crystal  space group  case  theory  remark  result
EtCOOH adsorbed on bare C54-TiSi2(001)  -  intact molecule, surface coverage 0.64 nm^-2  optB88-vdW  the thin slab distorts; the surface is metastable, as it has a lower form; a bond of the surface opens  d_min(O_ads-Ti_surf) 2.16 Å
copper  Fm-3m, #225  Sc on Cu's site at the extrinsic stacking fault on (111)  r2SCAN  this method missed its lab check  change in fault energy per 1% of sites, estimated for a dilute random solid solution -3.7 mJ/m²
the reaction Rh(CH3CH(CH2)CH3)(CO)2* → Rh(CH3C(CH2)CH3)(CO)2* + H* on Al/Rh-terminated RhAl(110)  -  -  rev-vdW-DF2  this method missed its lab check; the barrier may be too low, as DFT didn't follow the whole path  activation energy (E_a) relative to the adsorbed reactant state 0.28 eV
isolated Hf adatom on an unsupported hBN monolayer  -  -  HSE06  the conduction band edge is a weakly bound state; such values missed their lab check  (2+/1+) thermodynamic transition level below the conduction band edge 6.75 eV; (1+/0) thermodynamic transition level below the conduction band edge 3.44 eV; (0/1-) thermodynamic transition level below the conduction band edge 0.49 eV
methylated a-SiO2 (SiOCH model) with 2.8 Si-CH3 and 1.4 OH per nm²  -  reaction [C4H11O3Si]* + Ru(tmm)(CO)3 → [C4H11O3Si]Ru(tmm)(CO)2* + CO (Ru(tmm)(CO)3 = tricarbonyl(trimethylenemethane)ruthenium) at a full inhibitor layer of butyltrihydroxysilane (bound by Si(nBu)(OH)3 → SiC4H11O3* + H*; 2.8 per nm²), surface cell area 1.45 nm², p = 10 Pa  transition-state theory on ωB97M-V//r2SCAN+rVV10  not checked against measurements; an unconfirmed saddle; one patch of a glass that a learned potential made; the slab may have a lower form; with estimated vibrations  Arrhenius E_a of the reaction from the adsorbed state at 250 °C 1.77 eV; log10(k/s⁻¹) from the adsorbed state at 250 °C -4.0; log10 of the back-reaction rate constant in s⁻¹ at 250 °C 7.0; base-10 logarithm of the reactive sticking coefficient, 250 °C -16.1
monoclinic β-Ga2O3 (C2/m) with 1.67% of the Ga atoms replaced by Ge (6.3×10²⁰ cm⁻³)  -  periodic supercell, dopant charge state q = 0, site next to 4 O, undoped r2SCAN cell parameters, site point group m, SOC not included  LAK on r2SCAN geometries  not checked against measurements; another form is close in energy, and other methods may prefer it  n/N_D 1
tetragonal Zr2Cu  -  at the r2SCAN equilibrium geometry  LAK + Boltzmann transport with a constant mean free path  not checked against measurements; the lattice has imaginary phonons at 295 K in one or more functionals  orbital MR (B ⊥ I, Bλ = 100 T nm, three-axis average) 2.3 %; orbital MR (B ⊥ I, Bλ = 1000 T nm, three-axis average) 53 %; relative resistivity change from orbital motion in a longitudinal magnetic field, averaged over three axes at Bℓ = 100 T nm 1.1 %; relative resistivity change from orbital motion in a longitudinal magnetic field, averaged over three axes at Bℓ = 1000 T nm 16 %
Al2O3/In0.5Ga0.5As(001) with the substrate ending in a cation plane  -  mean line of the regular As atoms inside the In0.5Ga0.5As in a stack  PBEsol on HSE06 geometries  one small model of the interface; the alloy is an ordered stand-in  RMS deviation of per-atom initial-state As 3d shifts from their mean 0.03 eV
fluorine at the coincidence interface of rhodium (111) with silicon-terminated 3C-SiC(111)  -  one solute per 0.75 nm² of interface, lattice-matched at 4:3 surface cells with a 30° twist, mismatch strain of 0.7% and 0.7% taken up by SiC  RPBE  the same calculation in r2SCAN missed its lab check; an idealized interface, with no sites tried inside the SiC; the conductor would break within itself first; includes a transfer of charge that parted faces wouldn't have  ΔW_sep per solute atom (Rice-Wang), solute on the SiC fracture surface, negative for embrittlement -4.35 eV
wurtzite aluminum nitride  P6_3mc, #186  Hf_Al-O_N, lowest formation energy configuration for each q  DD-r2SCAN  not checked against measurements  (0/1-) thermodynamic transition level above the valence band edge 5.38 eV; pressure dependence of the (0/-1) level above E_V, d(E_T − E_V)/dP 6 meV/GPa; pressure coefficient of the (0/-1) transition level relative to the conduction band, as depth below the CBM 38 meV/GPa
isolated F⁰–La⁰ atom pair  -  ΔE = E_pair − ΣE_atom, lowest electronic state identified  scalar-relativistic CCSD(T)  not checked against measurements  E_int at R = 0.6 Å 551.8 eV; E_int at R = 0.7 Å 337.5 eV; E_int at R = 0.8 Å 201.4 eV; E_int at R = 0.9 Å 117.6 eV; E_int at R = 1 Å 67.88 eV; E_int at R = 1.1 Å 38.64 eV
reaction Al(CH3CH(CH3)O)(N(CH3)2)* → Al(CH3CH(CH3)O)* + N(CH3)2* on Al-terminated γ-TiAl(110)  -  -  r2SCAN+rVV10//rev-vdW-DF2  the same calculation in rev-vdW-DF2 missed its lab check; the slab's lower magnetic state isn't used  activation energy (E_a) relative to the adsorbed reactant state 1.19 eV
gas-phase elimination of an atomic hydrogen anion from AlH(OH)⁻ to leave Al(OH)  -  -  ωB97M-V//ωB97X-D3(BJ)  not checked against measurements  0 K dissociation energy 1.67 eV
a-Al2O3 slab with 7.2 surface OH per nm²  -  reaction O-H* + Mo(NtBu)2(NMe2)2 → O-Mo(NtBu)2(NMe2)* + HNMe2 (Mo(NtBu)2(NMe2)2 = bis(tert-butylimido)bis(dimethylamido)molybdenum) at a full inhibitor layer of acetylacetone (enol) (bound by Hacac + OH* → C5H7O2* + H2O; 3.6 per nm²), less one molecule per cell,, surface cell area 1.11 nm², p = 10 Pa  transition-state theory on rev-vdW-DF2//r2SCAN+rVV10  not checked against measurements; a lower path may exist; one patch of a glass that a learned potential made; the slab has a lower form; with estimated vibrations  log10 of the back-reaction rate constant in s⁻¹ at 250 °C 9.2; base-10 logarithm of the reactive sticking coefficient, 250 °C -22.9
wurtzite gallium nitride  P6_3mc, #186  Mg_Ga center, charge 0, spin 1/2, about C1 symmetry, nucleus: Ga with 4 N at 1.91 to 1.96 Å, 3.8 Å from the atom with the most spin, mean of 2 alike  PBEsol on HSE06 geometries  may not be the lowest state of this charge; the cell is far too small for this state; not a gapped ground state in this method  ⁶⁹Ga quadrupolar coupling constant C_Q -11.0 MHz; atomic spin population (Voronoi partitioning) 0.000 electrons
interstitial H near the a-Al2O3/a-SiO2 interface  -  on the a-Al2O3 side, 2.1 Å from interface 1, bonds: 1 O at charge +1, 2 Al at charge -1  HSE06  one site in one model  total spin magnetisation in charge state 0 1 μB; q_IAO(H), charge state 0 0.08 e; largest atomic Hirshfeld spin population, on H, charge state 0 0.52 μB
H2O2 + SiH3(GeH3) reaction yielding H2O + SiH2(OH)(GeH3) in water  -  1 M undissociated species in pure water, implicit solvent only  PBE0-D3(BJ)/SMD//B3LYP-D4  checked against only a few measurements  G(products) − G(reactants) at 25 °C -400.9 kJ/mol
Σ5 (430)/(100)[001] asymmetric tilt grain boundary in bcc W  -  -  r2SCAN  this method missed its lab check  interfacial energy of the grain boundary 2.833 J/m^2; excess volume divided by interface area, δV 0.32 Å
amorphous InGaZnO4  -  O atom (bonded to 1 In, 1 Ga and 1 Zn; to 1 In, 1 Ga and 2 Zn without the defect; 3.81 Å from the defect) at interstitial H (charge -1; as a hydroxyl; nearest metals Zn at 2.3 Å, Ga at 2.4 Å, Zn at 2.6 Å, Ga at 2.7 Å and Zn at 2.7 Å)  r2SCAN  not checked against measurements; a learned potential made the glass; the structure isn't a minimum in HSE06; it may ionize in a larger cell; metals trap two of the electrons, and in HSE06 such forms are almost never as stable as charge +1; includes a lasting rearrangement of the glass; without the cell's charged background, about 0.2 eV higher per unit of positive charge; with the core hole its sign may differ  O 1s XPS binding energy shift (initial-state approximation) referenced to the mean of all O sites in the defect-free film 0.15 eV; O 1s binding energy shift without final-state effects, relative to the same atom in the absence of the defect -0.45 eV
ferroelectric orthorhombic hafnia  -  Y_Hf center, overall spin moment 2 μB when the defect charge is +1, 1 μB when it is 0  HISS  the same atoms are lower as another defect; such barriers missed their lab check, and real ones can be far lower  classical hole-capture energy barrier from the crossing of the configuration-coordinate curves, initial charge 0 0.03 eV; Marcus barrier for hole capture in charge state 0 0.03 eV
reaction TiCpCl2* → TiCl2* + (Cp)* on N/Ti-terminated TiN(100)  -  -  harmonic transition-state theory on optB88-vdW//rev-vdW-DF2  the same calculation in rev-vdW-DF2 missed its lab check on barriers; DFT didn't follow the whole path  log10 k_f(200 °C) in s⁻¹ 2.0; log10 k_f(300 °C) in s⁻¹ 4.1; log10 k_f(400 °C) in s⁻¹ 5.5; lg(k_rev/s⁻¹) at 300 °C, site-normalised, unit coverages 11.0
CH3CCH2 adsorbed on Al-terminated RuAl(100)  -  -  rev-vdW-DF2  -  net charge of the adsorbed species by Bader analysis -0.83 e; Δφ on adsorption at 1.07 nm² per adsorbate 0.33 eV; top harmonic vibrational frequency of the adsorbed species 3023 cm⁻¹
GeF4⁻/GeF4(thf) DEA channel (gas phase, intact THF as the neutral fragment)  -  thf: tetrahydrofuran  ωB97M-V//ωB97X-D3(BJ)  not checked against measurements  thermodynamic threshold (T = 0 K) -0.87 eV
clean (110) surface of molybdenum  -  reaction Mo(cht)(CO)3 → Mo(cht)(CO)3* (between the inhibitors; Mo(cht)(CO)3 = tricarbonyl(cycloheptatriene)molybdenum) at a full inhibitor layer of bis(dimethylamino)dimethylsilane (bound by SiMe2(NMe2)2 → SiC6H17N2* + ½ H2; 2.0 per nm²), surface cell area 1.54 nm², p = 10 Pa  transition-state theory on rev-vdW-DF2//r2SCAN+rVV10  not checked against measurements; from a constrained structure, not a true saddle; the inhibitors move aside, over an unknown barrier; the top may be a constrained point on the way into the layer; with estimated vibrations  log10 of net reaction events per site per second at 150 °C, disregarding competing reactions -9.7; log10 of net reaction events per site per second at 250 °C, disregarding competing reactions -8.6; log10 of net reaction events per site per second at 350 °C, disregarding competing reactions -7.7